Within GGA-PBEsol, ordered Cd0.4Hg0.6S0.6Se0.4 [Imm2] (-2.4% (001) biaxial strain) (remark: without LO-TO splitting) is found to have an ω_max(Γ) of 275 cm-1.